formula; space group; system; functional; result
Al5AuPtSr(100) slab; No. 44; 10.3 Å thick; r2SCAN+D3(BJ)-ATM; surface energy 1.39 J/m²
CuCs2As; No. 63; -; PET-MAD-S 1.6 (machine-learned potential); elastic Debye temperature 122.1 K
Ga2V5Si; No. 69; -; r2SCAN; "lattice constant a 8.921 Å; lattice constant b 8.921 Å; lattice constant c 10.91 Å"
Sn2Ca5Sb; No. 140; neutral Sn antisite on the Ca site (9-fold site), cell size N_atoms = 32; HISS; density of states within about 0.4 eV of the Fermi level 0.230 states/eV per atom